First-principles data

Formula	Case	Functional	Remark	Log10 of an upper bound on the high-pressure rate constant in s⁻¹ (200 °C)	Log10 of an upper bound on the high-pressure rate constant in s⁻¹ (300 °C)	Log10 of an upper bound on the high-pressure rate constant in s⁻¹ (400 °C)
the gas-phase reaction Se(SiH3)2 → Se(SiH3) + SiH3	-	a collision-limit estimate on ωB97M-V//PBE0-D3(BJ)	not checked against measurements	-17.2	-11.0	-6.7
the gas-phase reaction Se(NiPr2)2 → Se(NiPr2) + NiPr2	-	a collision-limit estimate on CCSD(T)//PBE0-D3(BJ)	not checked against measurements	3.3	6.3	8.5
gas-phase reaction CuCp(SMe2) → CuCp + Me2S	-	a collision-limit estimate on CCSD(T)//PBE0-D3(BJ)	not checked against measurements	-1.7	1.6	4.0
gas-phase reaction ZrF4(NH3) → ZrF4 + NH3	-	a collision-limit estimate on CCSD(T)//PBE0-D3(BJ)	not checked against measurements	6.1	8.0	9.2
gas-phase reaction [LaPh3]2 → 2 LaPh3	-	a collision-limit estimate on ωB97M-V//PBE0-D3(BJ)	not checked against measurements	-9.2	-3.7	0.2
gas-phase reaction GeMe3(iBu) → GeMe3 + iBu	-	a collision-limit estimate on CCSD(T)//PBE0-D3(BJ)	not checked against measurements	-16.4	-10.1	-5.6
gas-phase reaction Ru(vtms)(CO)4 → Ru(CO)4 + SiMe3(vinyl)	vtms: vinyltrimethylsilane	a collision-limit estimate on ωB97M(2)//PBE0-D3(BJ)	not checked against measurements	4.3	7.1	9.0
gas-phase reaction Co(EtCp)2 → Co(EtCp) + EtCp	-	a collision-limit estimate on PBE0-D3(BJ)	not checked against measurements; a ground state's spin is unsure	-17.0	-10.3	-5.7
gas-phase reaction IrCl(CO)2 → IrCl(CO) + CO	-	a collision-limit estimate on CCSD(T)//PBE0-D3(BJ)	not checked against measurements; spin-orbit coupling is treated only roughly	-10.7	-5.8	-2.3
gas-phase reaction InH2(NEt2) → InH(NEt2) + H	-	a collision-limit estimate on ωB97M(2)//PBE0-D3(BJ)	not checked against measurements	-16.4	-10.6	-6.6
gas-phase reaction Si(vinyl)F3 → SiF3 + vinyl	-	a collision-limit estimate on ωB97M(2)//PBE0-D3(BJ)	not checked against measurements	-31.1	-22.4	-16.2
gas-phase reaction Hf(OMe)4(NHMe2) → Hf(OMe)4 + HNMe2	-	a collision-limit estimate on CCSD(T)//PBE0-D3(BJ)	not checked against measurements	9.5	10.9	11.9